Compound & System & Method & Remark & Distance between the projectile and the closest atom at time 1.3 fs [angstrom] & Distance between the projectile and the closest atom at time 9.8 fs [angstrom] & Distance between the projectile and the closest atom at time 18.4 fs [angstrom] & Distance between the projectile and the closest atom at time 27 fs [angstrom] & Distance between the projectile and the closest atom at time 35.7 fs [angstrom] & Distance between the projectile and the closest atom at time 43.3 fs [angstrom] \\
\hline
pristine monoclinic HfO$_{2}$($\bar{1}$11) & one impact of a neutral 25 eV Kr atom, normal impact, aimed 0.1 Å from the top Hf atom, perpendicular distances of the path 1.69 Å to O level with the top and 0.10 Å to Hf 0.9 Å below the top, slab temperature 0 K, depth zero at the host's highest atom, positive into the slab, negative above & r²SCAN molecular dynamics & one trajectory, not a mean & 4.02 & 3.45 & 2.90 & 2.44 & 2.00 & 1.71 \\